Computed values

Q: What does DFT-r2SCAN give for Sc6As5Te [C2/m]?
A: The unscreened plasma energy of free electrons is 3.20 eV, the lowest plasmon is 0.76 eV, the width of clear window above plasmon is 0.00 eV, the sunlight absorbed by an opaque piece is 61 %, the daylight through a 10 nm film is 33 % and the width of hyperbolic range is 0.00 eV.

Task: estimate the r2SCAN+rVV10 result for RbTeSe [C2].
Answer: energy above hull 73 meV/atom, cohesive energy 2.77 eV/atom, density 4.18 g/cm³ and formation energy with spin-orbit coupling -0.753 eV/atom